Calculations on Mg1 O2 Pb1 (P4/nmm) with DFT-PBE yield a lowest optical phonon at the zone centre (negative if imaginary) of 22.98 cm⁻¹, a mean electronic relative permittivity of 5.939 and a long-wavelength refractive index (mean over directions) of 2.437.